Simulation summary

crystal; symmetry; system; functional; remark; result; measured
tetragonal PtFe2H; I4mm; -; r2SCAN meta-GGA; -; volume per atom 10.5 Å³/atom; -
monoclinic ZrNO4; P21; -; r²SCAN+rVV10; -; "D_calc 3.85 g/cm3; energy relative to competing phases 63 meV atom⁻¹; cohesive energy (E_coh) 5.65 eV atom⁻¹"; -
Rh2Al2Bi; C2/m; no spin; r²SCAN+rVV10; -; volume per atom 17.5 Å³/atom; -
BaSr5As3; P-1; -; r2SCAN meta-GGA; -; E_f -1.12 eV atom⁻¹; -
hexagonal Zn3RhAs3; P63/mmc; -; r²SCAN+rVV10; -; net magnetization 0.00 μ_B/atom; -
monoclinic CuInO5As; C2/c; -; r²SCAN+rVV10; -; "D_calc 5.51 g/cm3; energy relative to competing phases 72 meV atom⁻¹; cohesive energy (E_coh) 4.39 eV atom⁻¹"; -
cubic HgMg6O8; Fm-3m; -; r2SCAN meta-GGA; -; net magnetization 0.00 μ_B/atom; -
CuSnP; P-3m1; -; r²SCAN+rVV10; -; E_f -0.03 eV atom⁻¹; -
monoclinic FeRhO6S; C2; -; r²SCAN+U+rVV10; -; net magnetization 0.00 μ_B/atom; -
orthorhombic Al3CdPtIrLi2; Pmm2; -; r²SCAN+rVV10; -; volume per atom 14.4 Å³/atom; -
trigonal Ti5Zr3Fe3Li4Na9O27; P3; -; r2SCAN meta-GGA; -; net magnetization 0.00 μ_B/atom; -
monoclinic Ag2Se; C2/m; -; HSE06 hybrid DFT; -; E_f -0.17 eV atom⁻¹; Ag2Se (α (naumannite), P212121): formation enthalpy -42.73 kJ/mol, or -0.1476 eV/atom (solid-state EMF cell)
trigonal Mo3LiSe3; P-3; -; r²SCAN+rVV10; -; net magnetization 0.00 μ_B/atom; -
Y2ZrGeSe6; P-1; -; HSE06+D3; -; computed E_gap 0.83 eV; -
tetragonal LiNaS; P4/nmm; -; HSE06 hybrid DFT; -; E_f -1.32 eV atom⁻¹; -
trigonal Mg4Bi2O9; P-3c1; -; r2SCAN meta-GGA; -; net magnetization 0.00 μ_B/atom; -
hexagonal Hf3B; P63/mcm; -; r2SCAN meta-GGA; -; "D_calc 12.08 g/cm3; energy relative to competing phases 166 meV atom⁻¹; cohesive energy (E_coh) 6.55 eV atom⁻¹; density of states at the Fermi level 0.55 per eV per atom"; -
trigonal GeTeS; P-3m1; -; r²SCAN+rVV10; -; net magnetization 0.00 μ_B/atom; -
monoclinic Ni2YC2; Pm; -; r2SCAN meta-GGA; the magnetic order is undecided; net magnetization 0.11 μ_B/atom; -
tetragonal LiBe4H21B4; P-4; -; HSE06 hybrid DFT; -; E_f -0.16 eV atom⁻¹; -
tetragonal Mg8Bi2Te5; I-4m2; -; r²SCAN+rVV10; -; "shear modulus μ 15 GPa; E 39 GPa"; -
hexagonal CrYC2; P63/mmc; -; r2SCAN meta-GGA; -; incompressibility 158 GPa; -
monoclinic Mo3As5; C2/m; -; r²SCAN+rVV10; -; E_f -0.26 eV atom⁻¹; -
monoclinic Cu2LaO4; C2/c; -; r²SCAN+U; the magnetic order is undecided; "maximum atomic magnetic moment μ_max 0.63 Bohr magnetons; magnetic polarization J 0.14 T; energy of the lowest non-ferromagnetic order relative to the ferromagnetic state 1 meV per magnetic atom"; -